First-principles data

crystal & space group & case & method & remark & result \\
\hline
Mn$_3$Co & Immm, orthorhombic & - & r2SCAN meta-GGA & the magnetic order is undecided & largest atomic moment 3.49 μB; magnetisation 0.00 T; size of the spin polarisation at Fermi level 0.00 %; lead of parallel spins over the best other order -215 meV per magnetic atom \\
Cd5OS4 & I-4m2 & - & G0W0 from r²SCAN & - & computed band gap by G0W0 1.93 eV \\
Cu$_2$MgP$_2$S$_6$ & R3, rhombohedral & - & the study of doping limits (r²SCAN+rVV10, against HSE06's band edges) & - & p-type doping limit above the valence-band top 0.21 eV; n-type doping limit below the conduction-band bottom 2.11 eV; lower doping limit 0.21 eV \\
GdScO3 & Pnma & - & r²SCAN (on a learned potential's structures, which DFT didn't relax again where its forces were small, with any size correction from that potential's own relaxations) & here with no correction for the supercell's size & migration barrier for O by vacancies in all three directions 0.64 eV \\
NdNiB$_5$O$_{10}$ & P2$_1$/c, monoclinic & - & HSE06 hybrid DFT & 4f levels left out & computed least direct gap 5.36 eV \\
orthorhombic BaNi$_2$P$_4$ & - & - & r2SCAN meta-GGA & - & volume 18 Å³/atom \\
Cs$_3$AcF$_6$ & P2$_1$/c, monoclinic & - & r2SCAN meta-GGA & - & depth of the self-trapped hole's level 4.63 eV; hole self-trapping energy 1.627 eV \\
CaLu2Co9 & R-3m & (01-18) surface & r2SCAN meta-GGA & - & surface energy 1.9 J/m2 \\
BaSrCaMoO6 & F-43m & - & r²SCAN+rVV10 & - & density 5.32 g/cm³; energy above competing phases 38 meV/atom; cohesive energy 5.90 eV/atom \\
Ti$_2$Rh$_5$Al & Pbam, orthorhombic & (010) face & r2SCAN meta-GGA & - & surface energy 2.5 J/m2 \\
PbMg$_{15}$Se$_8$S$_8$ & Fmm2, orthorhombic & - & r²SCANh & - & volume 25 Å³/atom \\
Bi$_3$SbS$_6$ & P2$_1$/m, monoclinic & - & r2SCAN meta-GGA & - & energy of formation -0.4 eV/atom \\
SnV$_2$O$_7$ & Pa$\bar{3}$, cubic & - & r²SCAN+rVV10 & - & density 3.31 g/cm³; energy above competing phases 35 meV/atom; cohesive energy 5.63 eV/atom \\
δ-AuSn & - & (10$\bar{1}$0) face & r2SCAN meta-GGA & - & adsorption energy of whole H2O in r2SCAN -0.25 eV \\
KGeAs & P63mc & - & r2SCAN meta-GGA & - & bulk modulus 36 GPa \\
Sr$_2$Rh$_2$Ga & C2/c, monoclinic & - & r²SCAN+rVV10 & - & shear modulus 29 GPa; Young's modulus 76 GPa \\